Calculated properties

SrRh12B6 (13-41) surface [R-3m] by r²SCAN => γ_surf 2.03 J m⁻²
FeCo4Al (11-2) surface [C2/m] by r²SCAN => γ_surf 2.37 J m⁻²
ErFe2Co2B (111) surface [Cmm2] by r²SCAN => γ_surf 2.36 J m⁻²
RbCd4P3 [R-3m], (10-14) surface by r²SCAN => γ_surf 0.37 J m⁻²
Y4BiTe7 (001) surface [P-4m2] by r2SCAN+rVV10 => γ_surf 0.49 J m⁻²
dirubidium trisulfide (Rb2S3) [Cmc21], (221) face by r2SCAN+rVV10 => γ_surf 0.30 J m⁻²
ordered WTe0.5S1.5 (01-13) surface [P3m1] by r2SCAN+rVV10 (remark: may be polar) => γ_surf 1.06 J m⁻²
Pd3Te2 (130) surface [Cmcm] by r²SCAN => γ_surf 0.53 J m⁻²
NdCu4Ag (311) surface [F-43m] by r²SCAN => γ_surf 1.38 J m⁻²
Ti4SiC2 (20-21) surface [P63/mmc] by r²SCAN => γ_surf 2.18 J m⁻²
NbVB3 [Cmcm], (170) surface by r²SCAN => γ_surf 2.78 J m⁻²
Fe2Ni7 (0001) surface [P-31m] by r²SCAN => γ_surf 2.00 J m⁻²